At the rev-vdW-DF2 level, the elementary step *Al(N(CH₃)₂) + *H → *Al + *HN(CH₃)₂ on the Al/Rh termination of RhAl(110) (remark: the saddle is only one stage's, and another may be higher; DFT didn't follow the whole path) shows a Al-N distance in the transition state (breaking bond) of 1.95 Å, a N-H distance in the transition state (forming bond) of 1.48 Å, a magnitude of the transition state's imaginary frequency (rigid slab) of 1327 cm-1, a net Bader charge on the adsorbate in the transition state of 0.97 e and a zero-point correction to the forward barrier of -0.02 eV.
According to rev-vdW-DF2, the dissociation of adsorbed Al(N(CH₃)₂)2 into adsorbed Al(N(CH₃)₂) and N(CH₃)₂ on Al/Ni-terminated NiAl(110) has a Al-N distance in the transition state (breaking bond) of 2.89 Å, a magnitude of the transition state's imaginary frequency (rigid slab) of 121 cm-1, a net Bader charge on the adsorbate in the transition state of 0.15 e and a zero-point correction to the forward barrier of -0.05 eV.
According to rev-vdW-DF2, the reaction AlH(N(CH3)2)* → AlH* + N(CH3)2* on Al-terminated Al3Ti(110) has a Al-N distance in the transition state (breaking bond) of 3.02 Å, a magnitude of the transition state's imaginary frequency (rigid slab) of 132 cm-1, a net Bader charge on the adsorbate in the transition state of -0.87 e and a zero-point correction to the forward barrier of -0.05 eV.
According to rev-vdW-DF2, the reaction AlH2(Me-amd)* → AlH2* + Me-amd* on Al/Ir-terminated IrAl(110) (Me-amd: N,N'-dimethylacetamidinate) (remark: the barrier may be far too high, as the path may not begin at the reactant's lowest pose; DFT didn't follow the whole path) has a Al-N distance in the transition state (breaking bond) of 2.44 Å, a magnitude of the transition state's imaginary frequency (rigid slab) of 176 cm-1, a net Bader charge on the adsorbate in the transition state of 0.10 e and a zero-point correction to the forward barrier of 0.01 eV.